Computed values

We ran VASP (PBEsol) on the L1_2 phase of Zr₃Al with Al richness equal to 1 and found that its relative surface area of {100} faces is 39.2 %, its work function variability is 215 meV and its surface stress (mean) is 1.60 N/m.

When ScAl (B₂) with Al richness of 0.8 is calculated with VASP (PBEsol), the relative surface area of {100} faces is 16.3 %, the average work function is 3.67 eV, the work function variability is 372 meV and the surface stress (mean) is 1.18 N/m.

When AgMg (B₂) with Mg richness of 0.5 is calculated with PBE surface energies in the Wulff construction, the relative surface area of {100} faces is 22.1 % and the exposure percentage of the dominant crystal planes is 70.1 %.

When TaMo (B₂) with Mo richness of 0.5 is calculated with Quantum ESPRESSO (PBE, unrelaxed), the relative surface area of {100} faces is 7.49 % and the average work function is 4.59 eV.